DFT results

According to r2SCAN, LiO₄Ti₃ (P3̄1m) has a calculated band gap E_g of 0.00 eV.
According to HSE06, Na₃As (sodium arsenide) (P6₃/mmc) has a calculated band gap E_g of 0.78 eV.
At the HSE06 level, As₃Co₄Sb₉ (R3̄) shows a calculated band gap E_g of 0.72 eV.
According to r2SCAN+rVV10, WFeGe (F-43m) has a calculated band gap E_g of 0.36 eV.
According to HSE06, AlGa₇P₈ (F4̄3m) has a calculated band gap E_g of 2.25 eV.
At the HSE06 level, SiC (Aem2) shows a calculated band gap E_g of 3.15 eV. Measurements on SiC (hexagonal, P63mc) find a band gap of 3.0 eV (300 K).
At the r2SCAN level, AsCoP (P2₁/c) shows a calculated band gap E_g of 0.56 eV.
According to HSE06, CsK₂Sb (potassium cesium antimonide) (Fm3̄m) has a calculated band gap E_g of 1.77 eV. In the lab, it shows a band gap of 1.0 eV (cubic, AlCu2Mn type, p-type).
According to r2SCAN, AgAlGe₂Sr (I4̄m2) has a calculated band gap E_g of 0.00 eV.
At the HSE06 level, Ga₁₄Se₁₉ (C2) shows a calculated band gap E_g of 1.73 eV.
According to r2SCAN+rVV10, Hf8InSi8Sb4Te4 (Cmmm) has a calculated band gap E_g of 0.00 eV.
At the HSE06 level, HINa₂ (Cmcm) shows a calculated band gap E_g of 4.50 eV.
At the HSE06 with spin-orbit coupling level, CuGeI₃Sb (P3̄m1) shows a calculated band gap E_g of 1.46 eV.
According to G0W0 with spin-orbit coupling, AlCaO₆PbTa (R3) has a calculated band gap E_g of 4.84 eV.
At the HSE06 level, Bi15CuTi15MoO56 (C2) shows a calculated band gap E_g of 1.33 eV.
At the HSE06 level, Cd₂O₄Pd (P4₁22) shows a calculated band gap E_g of 2.48 eV.
According to HSEsol, As₂Cs₂₄Sn₇Te₂₃ (P1) has a calculated band gap E_g of 1.05 eV.
According to HSE06, sperrylite (platinum diarsenide) has a calculated band gap E_g of 0.68 eV. As measured, it has a band gap of 0.5 eV (polycrystal, thermal gap, approximate, sintered sample, resistivity vs temperature).
At the r2SCAN level, AlCo₂La₂ (C2/c) shows a calculated band gap E_g of 0.00 eV.
At the HSEsol level, OS₆Te₂₃Zn₃₀ (P1) shows a calculated band gap E_g of 1.36 eV.
At the r2SCAN level, Co₄NiPt (C2) shows a calculated band gap E_g of 0.00 eV.
According to HSE06, H₁₆Ru₃Sr₅ (Imm2) has a calculated band gap E_g of 2.32 eV.
According to r2SCANh, NaZn5V5O17(SO4) (P1) has a calculated band gap E_g of 3.77 eV.
According to HSE06, HfO₁₂V₄ (R3̄) has a calculated band gap E_g of 3.45 eV.
At the HSE06 level, KLi₅Nb₆O₁₂ (R3̄m) shows a calculated band gap E_g of 2.37 eV.
At the DD-r2SCANH with spin-orbit coupling level, HgZn3Te4 (Pmn21) shows a calculated band gap E_g of 1.54 eV.
At the HSE06 level, Ca6Y2O9 (P-31m) shows a calculated band gap E_g of 5.54 eV.
According to HSE06, Gd₄La₂O₉ (C2/m) has a calculated band gap E_g of 5.43 eV.
According to r2SCAN, AuErSn (P6₃mc) (remark: 4f levels left out) has a calculated band gap E_g of 0.00 eV.
According to HSEsol, CaHgO₂ (R3̄m) has a calculated band gap E_g of 3.74 eV.
According to HSE06, CdZnPBr (Pna21) has a calculated band gap E_g of 2.41 eV.
According to r2SCAN0, Mg₁₅O₁₆Zn (F4̄3m) has a calculated band gap E_g of 6.10 eV.